formula & space group & case & theory & remark & result \\
\hline
In$_6$PNAs$_2$Sb$_2$ & Cm & - & DFT (r2SCAN) & - & shortest N–neighbor distance in the first coordination shell 2.197 Å; maximum distance from N to its first-shell neighbors 2.376 Å \\
GeSi$_2$N$_4$ & Pm & - & DFT (PBE) & - & shortest N–neighbor distance in the first coordination shell 1.728 Å; maximum distance from N to its first-shell neighbors 1.865 Å \\
AlB$_5$N$_6$ & Cm & - & DFT-LDA & - & shortest N–neighbor distance in the first coordination shell 1.489 Å; maximum distance from N to its first-shell neighbors 1.816 Å \\
Cr$_2$Nb$_3$N$_5$ & C2/m & - & DFT (PBE) & - & shortest N–neighbor distance in the first coordination shell 2.060 Å; maximum distance from N to its first-shell neighbors 2.251 Å \\
AlGa$_2$In$_3$N$_6$ & Cm & - & DFT (PBE) & - & shortest N–neighbor distance in the first coordination shell 1.908 Å; maximum distance from N to its first-shell neighbors 2.240 Å \\
ordered Si$_{0.5}$Ge$_{0.5}$NF & Cmmm & 1.5 GPa & PBE+D3(BJ) & doubtful & shortest N–neighbor distance in the first coordination shell 1.789 Å \\
Ca$_4$GeN$_4$ & P2$_1$/c & - & DFT (r2SCAN) & - & shortest N–neighbor distance in the first coordination shell 1.883 Å; maximum distance from N to its first-shell neighbors 1.946 Å \\
Ga$_6$ZnSiN$_8$ & Pm & - & DFT (PBEsol) & - & shortest N–neighbor distance in the first coordination shell 1.719 Å; maximum distance from N to its first-shell neighbors 2.103 Å \\
WMoN2 & Cc & - & DFT (r2SCAN) & - & shortest N–neighbor distance in the first coordination shell 2.137 Å; maximum distance from N to its first-shell neighbors 2.261 Å \\
ordered Ge$_{0.5}$Si$_{2.5}$N$_4$ & Pm & - & DFT (PBE) & - & shortest N–neighbor distance in the first coordination shell 1.725 Å; maximum distance from N to its first-shell neighbors 1.846 Å \\
GeCN$_2$O & P2$_1$ & - & DFT (PBEsol) & - & shortest N–neighbor distance in the first coordination shell 1.444 Å; maximum distance from N to its first-shell neighbors 1.474 Å \\
Rb$_2$N$_2$O$_3$Se$_2$S & Pm & - & DFT (PBEsol) & - & shortest N–neighbor distance in the first coordination shell 1.243 Å; maximum distance from N to its first-shell neighbors 1.250 Å \\
Y3In2Al3N8 & Cm & - & DFT (PBEsol) & - & shortest N–neighbor distance in the first coordination shell 2.058 Å; maximum distance from N to its first-shell neighbors 2.480 Å \\
Cu$_2$SrN$_2$ & P2/m & - & DFT (PBEsol) & - & shortest N–neighbor distance in the first coordination shell 1.837 Å; maximum distance from N to its first-shell neighbors 2.022 Å \\
Ti$_6$CN$_5$ & C2/m & - & DFT (PBE) & - & shortest N–neighbor distance in the first coordination shell 2.123 Å; maximum distance from N to its first-shell neighbors 2.158 Å \\
ordered Y$_3$Sc$_{0.5}$Al$_{0.5}$N$_4$ & C2/m & - & DFT (PBEsol) & - & shortest N–neighbor distance in the first coordination shell 2.228 Å; maximum distance from N to its first-shell neighbors 2.418 Å \\
In2GaAlN4 & Pm & - & DFT (PBE) & - & shortest N–neighbor distance in the first coordination shell 1.900 Å; maximum distance from N to its first-shell neighbors 2.205 Å \\
ordered Sc$_{0.25}$Al$_{0.75}$N & Cm & - & DFT (r2SCAN) & - & shortest N–neighbor distance in the first coordination shell 1.837 Å; maximum distance from N to its first-shell neighbors 2.130 Å \\
ordered SnGe$_{1.5}$Si$_{0.5}$N$_4$ & Cm & - & DFT (PBEsol) & - & shortest N–neighbor distance in the first coordination shell 1.893 Å; maximum distance from N to its first-shell neighbors 2.134 Å \\
AsAl2BN4 & Pm & - & DFT (PBE) & - & shortest N–neighbor distance in the first coordination shell 1.522 Å; maximum distance from N to its first-shell neighbors 2.066 Å \\
Ge$_2$HfN$_4$ & Cc & - & DFT (PBEsol) & - & shortest N–neighbor distance in the first coordination shell 1.788 Å; maximum distance from N to its first-shell neighbors 2.070 Å \\
SnGe3Si2N8 & Pm & - & DFT (PBE) & - & shortest N–neighbor distance in the first coordination shell 1.753 Å \\
HfSi$_5$N$_8$ & Pm & - & DFT (PBEsol) & - & shortest N–neighbor distance in the first coordination shell 1.689 Å; maximum distance from N to its first-shell neighbors 1.816 Å \\
Ga$_2$In$_2$N$_3$As & Pm & - & DFT (PBE) & - & shortest N–neighbor distance in the first coordination shell 1.957 Å; maximum distance from N to its first-shell neighbors 2.271 Å \\
ordered Sn$_{0.5}$Ge$_{2.5}$N$_4$ & Pm & - & DFT (PBEsol) & - & shortest N–neighbor distance in the first coordination shell 1.804 Å; maximum distance from N to its first-shell neighbors 2.031 Å \\
ordered K$_{0.5}$Na$_{0.5}$H$_2$N & Pm & - & DFT (r2SCAN) & - & shortest N–neighbor distance in the first coordination shell 1.024 Å; maximum distance from N to its first-shell neighbors 1.025 Å \\
ZnGeN$_2$ & P3m1 & - & DFT (PBEsol) & doubtful & shortest N–neighbor distance in the first coordination shell 1.781 Å \\
ordered Hf$_{0.25}$Ti$_{0.75}$N & C2/m & - & DFT (r2SCAN) & - & shortest N–neighbor distance in the first coordination shell 2.087 Å; maximum distance from N to its first-shell neighbors 2.226 Å \\
ordered Ga$_{0.5}$Al$_{0.5}$BN$_2$ & Cm & - & DFT (PBEsol) & - & shortest N–neighbor distance in the first coordination shell 1.517 Å; maximum distance from N to its first-shell neighbors 1.846 Å \\
InTlN$_2$ & Cm & - & DFT (PBEsol) & - & shortest N–neighbor distance in the first coordination shell 2.147 Å; maximum distance from N to its first-shell neighbors 2.245 Å \\
AgAu2N & P4/mmm & +1% biaxial strain in the (001) plane, other dimensions held & DFT (PBEsol) & doubtful & shortest N–neighbor distance in the first coordination shell 2.114 Å \\
ordered SnGe$_{0.5}$Si$_{1.5}$N$_4$ & C2 & - & DFT (PBE) & - & shortest N–neighbor distance in the first coordination shell 1.745 Å; maximum distance from N to its first-shell neighbors 2.045 Å \\